Simulation summary

r2SCAN run on Li2BaSnSe4 in I-42m, no. 121 finished: magnetic moment per atom = 0.00 Bohr magnetons per atom
HSE06 run on GaSiTe in R-3m, no. 166 finished: calculated min. direct gap = 1.62 eV, calculated band gap in the presence of spin-orbit coupling = 1.08 eV
PBEsol run on La4FeIr5 in C2/m finished: shear elastic modulus = 25 GPa, Young's modulus of elasticity = 69 GPa
r2SCAN+rVV10 run on InClF2 in Imma, no. 74 finished: mass per unit volume = 4.65 g/cm3, decomposition energy ΔEd (compound minus competing phases) = 57 meV atom⁻¹, cohesive energy = 3.73 eV atom⁻¹
r2SCAN run on Mg2Be3(PO4)3(OH)·6H2O in P63 finished: magnetic moment per atom = 0.00 Bohr magnetons per atom
r2SCAN+rVV10 run on Au3TaSe4 in P-43m, no. 215 finished: mass per unit volume = 8.30 g/cm3, decomposition energy ΔEd (compound minus competing phases) = 112 meV atom⁻¹, cohesive energy = 4.11 eV atom⁻¹
r2SCAN run on ScNi4In in F-43m, no. 216, H in an interstitial position finished: H binding energy (one added atom) = -0.02 eV, volume change on inserting one H atom = 3.7 Å3, Δμ_tot of the cell upon incorporation of a single H atom = 0.00 Bohr magnetons
r2SCAN+U run on KNiVO4 in R-3, no. 148, neutral vacancy on the O sublattice, O-rich growth conditions finished: ΔEf = 5.27 eV
PBEsol run on TaNbB2 in Amm2, no. 38 finished: mass per unit volume = 10.99 g/cm3, decomposition energy ΔEd (compound minus competing phases) = -2 meV atom⁻¹, DOS at the Fermi level = 0.23 per eV per atom
r2SCAN+rVV10 run on NaLi3TiTeSe3 in P2_12_12_1, no. 19 finished: formation enthalpy = -1.27 eV atom⁻¹
the study of adsorption in HSE06+D4 (starting from r2SCAN's structures) run on ScNiBC in P4/nmm, (111) surface finished: HSE06+D4 adsorption energy of hydrogen = -0.92 eV, E_ads of CO (HSE06+D4) = -1.90 eV, E_ads(H) − E_ads(CO) (HSE06+D4) = 0.98 eV
r2SCAN+rVV10 run on magnesium telluride in Fm-3m, no. 225, elements: metals (remark: another defect is cheaper) finished: E_form of the lowest-energy stoichiometric antisite pair = 7.44 eV
r2SCAN run on orthorhombic dimolybdenum carbide finished: formation enthalpy = -0.13 eV atom⁻¹ [experiment: formation enthalpy = -52.3 kJ/mol (orthorhombic, 298 K)]
a calculation of effective masses (r2SCAN on HSE06's structure, without spin-orbit coupling) run on Bi4Ge3O12 in I-43d finished: energy separation between the CBM and the opposite-spin conduction band edge = 0.00 eV, energy of the next band above the CBM at the same k-point, relative to the CBM = 0.12 eV, closest approach in energy of the top valence band to the next lower band around the VBM = 0.00 eV, mh* along the lightest direction = 3.00 m₀, highest hole effective mass in any crystal direction = 3.00 m₀, absolute VBM offset between spin channels = 0.00 eV
r2SCAN run on Hf2ZnGeSb2 in P-4m2, no. 115 finished: formation enthalpy = -0.35 eV atom⁻¹
r2SCAN+rVV10 run on MgCdS2 in P41212 finished: calculated electronic band gap = 2.77 eV